Crystal & System & Functional & Remark & Result \\
\hline
gaseous AuBr3 & name: gold tribromide & G0W0@ωB97X-D3(BJ)//ωB97X-D3(BJ) & not checked against measurements & ionisation energy of occupied level 1, counted from the highest, degenerate levels grouped 10.2 eV; ionisation energy of occupied level 2, counted from the highest, degenerate levels grouped 10.2 eV; ionisation energy of occupied level 3, counted from the highest, degenerate levels grouped 10.8 eV; ionisation energy of occupied level 4, counted from the highest, degenerate levels grouped 10.8 eV; ionisation energy of occupied level 5, counted from the highest, degenerate levels grouped 11.2 eV; ionisation energy of occupied level 6, counted from the highest, degenerate levels grouped 11.5 eV \\
gaseous Zr(CH2tBu)Cl3 & name: trichloro(neopentyl)zirconium & G0W0@ωB97X-D3(BJ)//ωB97X-D3(BJ) & not checked against measurements & ionisation energy of occupied level 1, counted from the highest, degenerate levels grouped 9.8 eV; ionisation energy of occupied level 2, counted from the highest, degenerate levels grouped 11.7 eV; ionisation energy of occupied level 3, counted from the highest, degenerate levels grouped 11.9 eV; ionisation energy of occupied level 4, counted from the highest, degenerate levels grouped 12.2 eV; ionisation energy of occupied level 5, counted from the highest, degenerate levels grouped 12.6 eV; ionisation energy of occupied level 6, counted from the highest, degenerate levels grouped 13.2 eV \\
gaseous In(NH2)2 & name: diamidoindium & G0W0@ωB97X-D3(BJ)//ωB97X-D3(BJ) & not checked against measurements & ionisation energy of occupied level 1, counted from the highest, degenerate levels grouped 7.7 eV; ionisation energy of occupied level 2, counted from the highest, degenerate levels grouped 9.3 eV; ionisation energy of occupied level 3, counted from the highest, degenerate levels grouped 9.8 eV; ionisation energy of occupied level 4, counted from the highest, degenerate levels grouped 11.6 eV; ionisation energy of occupied level 5, counted from the highest, degenerate levels grouped 12.0 eV; ionisation energy of occupied level 6, counted from the highest, degenerate levels grouped 13.7 eV \\
gaseous MoO(NH2) & name: amidooxomolybdenum & G0W0@ωB97X-D3(BJ)//ωB97X-D3(BJ) & not checked against measurements & ionisation energy of occupied level 1, counted from the highest, degenerate levels grouped 7.8 eV; ionisation energy of occupied level 2, counted from the highest, degenerate levels grouped 8.6 eV; ionisation energy of occupied level 3, counted from the highest, degenerate levels grouped 9.1 eV; ionisation energy of occupied level 4, counted from the highest, degenerate levels grouped 10.4 eV; ionisation energy of occupied level 5, counted from the highest, degenerate levels grouped 10.9 eV; ionisation energy of occupied level 6, counted from the highest, degenerate levels grouped 11.7 eV \\
gaseous NbH4 & name: niobium tetrahydride & G0W0@ωB97X-D3(BJ)//ωB97X-D3(BJ) & not checked against measurements & ionisation energy of occupied level 1, counted from the highest, degenerate levels grouped 8.4 eV; ionisation energy of occupied level 2, counted from the highest, degenerate levels grouped 11.3 eV; ionisation energy of occupied level 3, counted from the highest, degenerate levels grouped 11.6 eV; ionisation energy of occupied level 4, counted from the highest, degenerate levels grouped 12.1 eV \\
gaseous AlH2(CF3) & name: dihydrido(trifluoromethyl)aluminium & G0W0@ωB97X-D3(BJ)//ωB97X-D3(BJ) & - & ionisation energy of occupied level 1, counted from the highest, degenerate levels grouped 11.7 eV \\
gaseous BH(NMe3) & name: hydrido(trimethylamine)boron & G0W0@ωB97X-D3(BJ)//ωB97X-D3(BJ) & a ground state's spin is unsure & ionisation energy of occupied level 1, counted from the highest, degenerate levels grouped 6.2 eV; ionisation energy of occupied level 2, counted from the highest, degenerate levels grouped 11.6 eV; ionisation energy of occupied level 3, counted from the highest, degenerate levels grouped 14.1 eV; ionisation energy of occupied level 4, counted from the highest, degenerate levels grouped 14.3 eV; ionisation energy of occupied level 5, counted from the highest, degenerate levels grouped 14.4 eV; ionisation energy of occupied level 6, counted from the highest, degenerate levels grouped 15.3 eV \\
gaseous SeCl(OiPr) & name: chloro(isopropoxo)selenium & G0W0@ωB97X-D3(BJ)//ωB97X-D3(BJ) & - & ionisation energy of occupied level 1, counted from the highest, degenerate levels grouped 8.9 eV; ionisation energy of occupied level 2, counted from the highest, degenerate levels grouped 11.0 eV; ionisation energy of occupied level 3, counted from the highest, degenerate levels grouped 11.6 eV; ionisation energy of occupied level 4, counted from the highest, degenerate levels grouped 12.3 eV; ionisation energy of occupied level 5, counted from the highest, degenerate levels grouped 12.4 eV; ionisation energy of occupied level 6, counted from the highest, degenerate levels grouped 13.1 eV \\
gaseous Ru(NMe2) & name: (dimethylamido)ruthenium & G0W0@ωB97X-D3(BJ)//ωB97X-D3(BJ) & not checked against measurements & ionisation energy of occupied level 1, counted from the highest, degenerate levels grouped 6.7 eV; ionisation energy of occupied level 2, counted from the highest, degenerate levels grouped 6.8 eV; ionisation energy of occupied level 3, counted from the highest, degenerate levels grouped 6.8 eV; ionisation energy of occupied level 4, counted from the highest, degenerate levels grouped 7.9 eV; ionisation energy of occupied level 5, counted from the highest, degenerate levels grouped 8.1 eV; ionisation energy of occupied level 6, counted from the highest, degenerate levels grouped 8.9 eV \\
gaseous Mo(NtBu) & name: (tert-butylimido)molybdenum & G0W0@ωB97X-D3(BJ)//ωB97X-D3(BJ) & not checked against measurements; a ground state's spin is unsure & ionisation energy of occupied level 1, counted from the highest, degenerate levels grouped 5.8 eV; ionisation energy of occupied level 2, counted from the highest, degenerate levels grouped 7.0 eV; ionisation energy of occupied level 3, counted from the highest, degenerate levels grouped 8.1 eV; ionisation energy of occupied level 4, counted from the highest, degenerate levels grouped 10.4 eV; ionisation energy of occupied level 5, counted from the highest, degenerate levels grouped 12.5 eV; ionisation energy of occupied level 6, counted from the highest, degenerate levels grouped 12.8 eV \\
gaseous Si(vinyl)Cl & name: chloro(vinyl)silicon & G0W0@ωB97X-D3(BJ)//ωB97X-D3(BJ) & - & ionisation energy of occupied level 1, counted from the highest, degenerate levels grouped 9.1 eV; ionisation energy of occupied level 2, counted from the highest, degenerate levels grouped 11.0 eV; ionisation energy of occupied level 3, counted from the highest, degenerate levels grouped 11.9 eV; ionisation energy of occupied level 4, counted from the highest, degenerate levels grouped 12.2 eV; ionisation energy of occupied level 5, counted from the highest, degenerate levels grouped 12.6 eV; ionisation energy of occupied level 6, counted from the highest, degenerate levels grouped 14.4 eV \\
gaseous PtS & name: platinum monosulfide & G0W0@ωB97X-D3(BJ)//ωB97X-D3(BJ) & not checked against measurements & ionisation energy of occupied level 1, counted from the highest, degenerate levels grouped 9.0 eV; ionisation energy of occupied level 2, counted from the highest, degenerate levels grouped 9.2 eV; ionisation energy of occupied level 3, counted from the highest, degenerate levels grouped 9.3 eV; ionisation energy of occupied level 4, counted from the highest, degenerate levels grouped 9.3 eV; ionisation energy of occupied level 5, counted from the highest, degenerate levels grouped 9.8 eV; ionisation energy of occupied level 6, counted from the highest, degenerate levels grouped 11.0 eV \\
gaseous WO2(OtBu)2 & name: bis(tert-butoxo)dioxotungsten & G0W0@ωB97X-D3(BJ)//ωB97X-D3(BJ) & not checked against measurements & ionisation energy of occupied level 1, counted from the highest, degenerate levels grouped 10.6 eV; ionisation energy of occupied level 2, counted from the highest, degenerate levels grouped 11.0 eV; ionisation energy of occupied level 3, counted from the highest, degenerate levels grouped 11.2 eV; ionisation energy of occupied level 4, counted from the highest, degenerate levels grouped 12.1 eV; ionisation energy of occupied level 5, counted from the highest, degenerate levels grouped 12.4 eV; ionisation energy of occupied level 6, counted from the highest, degenerate levels grouped 12.7 eV \\
gaseous Si(O)HBr & name: bromohydridooxosilicon & G0W0@ωB97X-D3(BJ)//ωB97X-D3(BJ) & - & ionisation energy of occupied level 1, counted from the highest, degenerate levels grouped 11.2 eV; ionisation energy of occupied level 2, counted from the highest, degenerate levels grouped 11.6 eV; ionisation energy of occupied level 3, counted from the highest, degenerate levels grouped 12.0 eV; ionisation energy of occupied level 4, counted from the highest, degenerate levels grouped 12.8 eV; ionisation energy of occupied level 5, counted from the highest, degenerate levels grouped 13.2 eV; ionisation energy of occupied level 6, counted from the highest, degenerate levels grouped 14.4 eV \\
gaseous PtMe2(PMe3) & name: dimethyl(trimethylphosphine)platinum & G0W0@ωB97X-D3(BJ)//ωB97X-D3(BJ) & not checked against measurements & ionisation energy of occupied level 1, counted from the highest, degenerate levels grouped 7.7 eV; ionisation energy of occupied level 2, counted from the highest, degenerate levels grouped 8.3 eV; ionisation energy of occupied level 3, counted from the highest, degenerate levels grouped 8.3 eV; ionisation energy of occupied level 4, counted from the highest, degenerate levels grouped 8.8 eV; ionisation energy of occupied level 5, counted from the highest, degenerate levels grouped 11.2 eV; ionisation energy of occupied level 6, counted from the highest, degenerate levels grouped 12.0 eV \\
gaseous ScH(vinyl)2 & name: hydridodivinylscandium & G0W0@ωB97X-D3(BJ)//ωB97X-D3(BJ) & not checked against measurements & ionisation energy of occupied level 1, counted from the highest, degenerate levels grouped 9.4 eV; ionisation energy of occupied level 2, counted from the highest, degenerate levels grouped 9.5 eV; ionisation energy of occupied level 3, counted from the highest, degenerate levels grouped 9.9 eV; ionisation energy of occupied level 4, counted from the highest, degenerate levels grouped 10.6 eV; ionisation energy of occupied level 5, counted from the highest, degenerate levels grouped 10.8 eV; ionisation energy of occupied level 6, counted from the highest, degenerate levels grouped 14.1 eV \\